[LDA on r2SCAN+rVV10 geometries] wurtzite Al0.67Sc0.33N(0001) film sandwiched between Ti-terminated TiN(111) electrodes under short-circuit conditions, 8 cation planes thick, ordered alloy with zigzag chains of the rarer cation, rock-salt TiN strained to fit the film, abrupt single-domain model, with Hf in place of all the outermost cations at its top interface (remark: not checked against measurements; the electrode is strained by up to 5.6%): ΦBn(P↑) − ΦBn(P↓), averaged over both interfaces = -0.51 eV, energy difference between polarization states (up minus down) = -0.81 J/m^2
[LDA on r2SCAN+rVV10 geometries] shorted Hf0.5Zr0.5O2-based FeCAP (Pca21 phase, (111) orientation) with Ir(111) electrodes, 6 cation planes thick, ordered alloy, fcc Ir strained to fit the film, abrupt single-domain model, polarization counted from cubic fluorite, with 1/2 N added for each outermost cation at its top interface (remark: not checked against measurements): ΦBn(P↑) − ΦBn(P↓), averaged over both interfaces = -0.31 eV, energy difference between polarization states (up minus down) = -0.16 J/m^2